1. Ag2 Ga1 La2 Si1 (No. 156): PET-OMat-S (machine-learned potential) (remark: without LO-TO splitting) top zone-centre optical mode 244 cm⁻¹
2. As1 Ba1 Bi1 O6 (No. 149), lattice fixed to that of SrBiAsO6: DFT-LDA calculated bandgap 1.9 eV
3. C1 Ge3 Si2 (No. 44), biaxially strained by +1% in the (001) plane, cell otherwise fixed: DFT-LDA density of states within about 0.2 eV of the Fermi energy 0.042 states/eV per atom
4. Al4 As3 Ga2 N3 (No. 8), +1.6% [100] uniaxial strain: DFT-LDA mean atomic volume 16 Å³/atom
5. Ba2TlTaO6 (Fm-3m), +1.6% uniaxial strain along [001], other dimensions held: TASK calculated direct gap Eg,dir 3.299 eV
6. ordered Mg0.5Zn0.5O (No. 12), 2.5 GPa: GGA-PBEsol frequency of the lowest Γ-point optical mode (negative values denote imaginary frequencies) 139.3 cm⁻¹, directionally averaged lattice thermal conductivity κL at 300 K 9.808 W m-1 K-1, κl,avg (300 K, no isotope scattering) 9.976 W m-1 K-1
7. Hf1 O8 P2 Sr1 (No. 12): PBEsol+U electron effective mass 1.54 m_0
8. Al1 Cu1 Mg2 Se4 (No. 121), under biaxial strain of -3% in the (100) plane: r2SCAN meta-GGA E_strain 8.906 meV/atom, average in-plane stress (tensile positive) -2.034 GPa
9. B1 Ga3 In1 N1 P4 (No. 8): r2SCAN meta-GGA formation energy -0.3 eV per atom
10. Cs1 F4 O2 Os1 Rb1 (No. 8), under biaxial strain of +1.5% in the (001) plane: HSE06 hybrid DFT calculated direct gap Eg,dir 3.203 eV
11. Ag2 Ba4 Co1 Cu1 N2 (No. 139): DFT-LDA density of states within about 0.2 eV of the Fermi energy 0.502 states/eV per atom
12. Ga2Al3P2Bi3 (R3m), on the lattice of Ga2Al3P2Sb3: r2SCAN meta-GGA average nearest-neighbor distance 2.475 angstrom, average Bi-site bond length (4 nearest neighbors) 2.632 angstrom